Hf2Ag (space group I4/mmm), neutral Ag vacancy, Ag-rich; r2SCAN; formation enthalpy 1.57 eV
Pt5InSi (space group No. 123), neutral silicon vacancy (VSi), Si-rich; r2SCAN; formation enthalpy 4.57 eV
MnRhP (space group No. 189), neutral manganese vacancy (VMn), Mn-rich; r2SCAN; formation enthalpy 1.03 eV
In2AlAs3 (space group No. 119), neutral arsenic vacancy (VAs), site 2c at 0 0.5 0.25, As-rich; r²SCAN+rVV10; formation enthalpy 2.59 eV
HoPd2Ge2 (space group No. 139), neutral germanium vacancy (VGe), Ge-rich; r2SCAN; formation enthalpy 1.80 eV
BaIrO5 (space group P-1), neutral Ir vacancy, Ir-rich; r2SCAN; formation enthalpy 2.79 eV
niobium tin carbide MAX phase (space group No. 194), neutral carbon vacancy (VC), C-rich; r2SCAN; formation enthalpy 2.17 eV
gillespite-type CaCrSi4O10, neutral oxygen vacancy (VO), site 8f at 0.54 0.46 0.25, O-rich; r²SCAN+U; formation enthalpy 5.71 eV
Zr2Co2In (space group P4/mbm), neutral Co vacancy, Co-rich; r2SCAN; formation enthalpy 0.81 eV
Sr2CaWO6 (space group No. 14), neutral tungsten vacancy (VW), W-rich; r2SCAN; formation enthalpy 16.08 eV
NiPtSi2 (space group No. 11), neutral nickel vacancy (VNi), Ni-rich; r2SCAN; formation enthalpy 1.51 eV
KOs2O6 (space group No. 227), neutral oxygen vacancy (VO), O-rich; r2SCAN; formation enthalpy 2.71 eV